{"formula": "cubic MgZn7Se8", "sg": "F-43m", "case": "W_i defect, ordered phase of the alloy", "xc": "DFT (r2SCAN)", "remark": "the spin is unsure; a lower state may be missing", "local magnetic moment on the W atom in charge state +1, within its PAW sphere [Bohr magnetons]": 0.81}